How well do first-principles methods describe bcc Sr?

### Density
| source | value | notes |
|---|---|---|
| r2SCAN | 2.612 g/cm³ | calculated |
| r²SCAN+rVV10 | 2.67 g/cm³ | calculated |
| PBE | 2.705 g/cm³ | calculated |
| PBEsol | 2.848 g/cm³ | calculated |
| experiment | 2.52 g/cm³ | γ, bcc, high-temperature phase, actual measurement temperature unclear |

### Lattice constant a
| source | value | notes |
|---|---|---|
| r2SCAN | 4.812 Å | calculated |
| PBEsol | 4.675 Å | calculated |
| PBE | 4.756 Å | calculated |
| experiment | 4.87 Å | β, bcc, phase stable above 547 C |
| experiment | 4.84 Å | γ, bcc, above 605 C |